{"formula": "aluminum-doped tetragonal ZrO2 (space group P42/nmc) with Al on 12.5% of its cation sites and compensating vacancies on 3.12% of its O sites", "case": "stress-free, Zr28Al4O62 SQS supercell, one configuration", "xc": "r2SCAN+rVV10", "remark": "the tetragonal cell is distorted, and is tetragonal only on average", "volume per cation [Å³]": 33.03}
{"formula": "CHCHCHCHC adsorbed on Si-terminated PtSi(011) (axes b < a < c)", "xc": "r2SCAN+rVV10//rev-vdW-DF2", "remark": "the same calculation in rev-vdW-DF2 missed its lab check; the surface itself rearranges", "ΔE_form (ref. CH4(g) and H2(g)) [eV]": 6.47}
{"formula": "2×1-reconstructed Si0.5Ge0.5(100) surface, one H per dimer atom", "case": "etch step (*Ge)2GeF2 + HF(g) → (*Ge)GeF3 + *GeH (HF breaking the Ge-Ge back bond; once the site has reacted with 1 HF), A = 1.22 nm² per surface cell", "xc": "transition-state theory on ωB97M-V//r2SCAN+rVV10 with a CCSD(T) cluster correction", "remark": "r2SCAN+rVV10 missed its lab check on barriers; one random arrangement of the alloy", "common logarithm of the reaction frequency per free site in s⁻¹ at 25 °C, gas supplied at 1 Torr": -26.6, "common logarithm of the reaction frequency per free site in s⁻¹ at 250 °C, gas supplied at 1 Torr": -13.9, "common logarithm of the reaction frequency per free site in s⁻¹ at 600 °C, gas supplied at 1 Torr": -7.0, "common logarithm of the elementary-step rate constant in s⁻¹ at 25 °C, referenced to the adsorbed state": -23.2, "common logarithm of the elementary-step rate constant in s⁻¹ at 250 °C, referenced to the adsorbed state": -7.8, "common logarithm of the elementary-step rate constant in s⁻¹ at 600 °C, referenced to the adsorbed state": 0.4}
{"formula": "monoclinic hafnium oxide", "sg": "P21/c, #14", "case": "B interstitial, total magnetic moment 0 μB for q = -1 and 1 μB for q = -2", "xc": "hybrid DFT (HSE06)", "remark": "one charge is never the lowest (negative U); such barriers missed their lab check, and real ones can be far lower", "classical activation energy for electron capture at charge -1, from the CC diagram [eV]": 0.13}
{"formula": "VN", "sg": "P-6m2", "case": "V migration by the vacancy mechanism, self-diffusion", "xc": "optB86b-vdW on r2SCAN geometries", "remark": "not checked against measurements; activation energies built on it missed their lab check", "migration barrier in all three dimensions [eV]": 2.68}
{"formula": "a-InGaZnO4 model prepared by cooling at 270 K/ps", "case": "hydroxyl's O at an O vacancy holding two H (charge +2)", "xc": "LAK ΔSCF on r2SCAN geometries", "remark": "a learned potential made the glass; some sites include a lasting rearrangement of the glass", "site-to-site variation (1σ) in the O 1s core-level shift across 8 sites [eV]": 0.40}
{"formula": "ring cleavage of surface-bound cyclo[C(CH)CCHCHCH] to give the open-chain species CHCCHCHCHC* on Pt(111)", "xc": "harmonic transition-state theory on rev-vdW-DF2", "remark": "this method missed its lab check on barriers", "log10 k_fwd (s⁻¹) at 200 °C": 3.4, "log10 k_fwd (s⁻¹) at 300 °C": 5.2, "log10 k_fwd (s⁻¹) at 400 °C": 6.5, "log₁₀ of the backward rate constant k_b (s⁻¹) at 300 °C": 0.5}
{"formula": "the reaction Al(Me-amd)(CH3)* → Al(Me-amd)* + CH3* on Ru(10-15)", "case": "Me-amd: N,N'-dimethylacetamidinate", "xc": "harmonic transition-state theory on RPBE//rev-vdW-DF2", "log10 k_fwd (s⁻¹) at 200 °C": 12.8, "log10 k_fwd (s⁻¹) at 300 °C": 12.8, "log10 k_fwd (s⁻¹) at 400 °C": 12.7, "log10 k_b (s⁻¹ per site, unit coverages) at 300 °C": 9.8}
{"formula": "initially bare bixbyite In2O3(111), after replacing 5.1 O per nm² by 2 Br each", "case": "1.78 nm² cell", "xc": "r2SCAN+rVV10", "remark": "a rebuilt layer, which a real surface needn't reach; from a provisional projection", "average ICOHP of the Br-In bonds for added Br coordinated to 1 In [eV]": -5.52, "average covalent bond order ICOBI between Br and In for newly added Br bonded to 1 In": 0.90}
{"formula": "single N atom adsorbed on an a-Al2O3 slab bearing 7.2 OH per square nanometre", "case": "coverage of 0.90 × 10¹⁴ cm⁻²", "xc": "r2SCAN+rVV10", "remark": "not checked against measurements; one small patch, and a learned potential made the glass; the surface is metastable, as it has a lower form; at best metastable, as a reacted form is lower in r2SCAN+rVV10; a bond of the surface opens", "electronic adsorption energy ΔE_ads, exothermic negative [eV]": -0.99, "E_ad referenced to 0.5 N2 [eV]": 3.80}
{"formula": "non-crystalline CaMgSi2O6", "case": "reaction Si-O + H2O → Si-OH + H-O of one molecule with one Si-O bond, single 1.7 Å bond picked for low TS energy, attacked Si 5-fold coordinated by O, leaving O 2-fold coordinated by Si, bond angle at that O 126°", "xc": "rev-vdW-DF2 on r2SCAN+rVV10 geometries", "remark": "not checked against measurements; a learned potential made the glass; other bonds change too; the search is unsure in glasses with a metal", "reactant complex energy with respect to the isolated molecule and the empty glass [eV]": -0.44}
{"formula": "[RuO(H2O)5]2+ = [Ru(OH)3(H2O)3]+ + H+ (aqueous)", "xc": "ωB97M-V/SMD//B3LYP-D4 with 12 explicit outer waters", "remark": "this method missed its lab check; the method's mean absolute error on like measurements is 1.6 log units", "acid dissociation constant (pKa) at 25 °C": 1.5, "Δ_rG° at 25 °C [kJ mol⁻¹]": 8.4}
{"formula": "one Pd atom on a substrate-free 1T-HfS2 single layer with an isolated S vacancy in the upper atomic plane of S", "case": "at the top of the penetration barrier", "xc": "r2SCAN+rVV10", "remark": "the spin state depends on the k-mesh", "Hirshfeld magnetic moment of Pd [μ_B]": 0.00, "spin moment of the whole cell (N↑ − N↓) [μ_B]": 0}
{"formula": "amorphous In-Ga-Zn oxide (In:Ga:Zn = 1:1:2)", "case": "O atom (neighbours Zn at 1.95 Å (which has 4 O), Zn at 2.02 Å (5 O), Zn at 2.11 Å (3 O), In at 2.36 Å (6 O); 3.53 Å from the defect) at an O vacancy holding one H (charge 0; as H on metal; the missing O was bonded to 1 Ga and 2 Zn; nearest metals Ga at 1.8 Å, Zn at 2.1 Å, Zn at 2.7 Å, Zn at 2.8 Å and Zn at 3.7 Å)", "xc": "LAK on r2SCAN geometries", "remark": "a learned potential made the glass; it may ionize in a larger cell; this form is never the stable one in HSE06", "s-like net spin within the atom's PAW radius [electrons]": 0.011, "atomic p spin population (PAW sphere) [electrons]": 0.055}
{"formula": "PbTi2C MAX phase", "case": "DFT-r2SCAN optimised crystal structure", "xc": "r2SCAN + Boltzmann transport with a constant mean free path", "remark": "this method missed its lab check; so anisotropic that a polycrystal's value can lie far from the mean", "apparent carrier conc. n_Hall at 295 K (from magnitude of avg. R_H) [×10²² cm⁻³]": 2.50, "Hall mobility μ_H at 295 K per nanometer of mean free path [cm²/(V s)]": 1.97}
{"formula": "Ce-substituted HfO2 with the tetragonal P42/nmc structure and an Ce cation fraction of 18.8%", "case": "stress-free, Hf26Ce6O64 SQS supercell, one configuration", "xc": "DFT (r2SCAN)", "remark": "the same calculation in r2SCAN+rVV10 missed its lab check; the tetragonal cell is distorted, and is tetragonal only on average", "relative energy (polar Pca2_1 phase = 0) [meV per formula unit]": 19.4}